First-principles data

Q: What does DFT-r2SCAN give for Th₂PaPt₄ in P1?
A: The theoretical density is 15.85 g/cm^3, the atomization energy per atom is 7.06 eV/atom and the electronic density of states at the Fermi level N(EF) is 0.734 per eV per atom.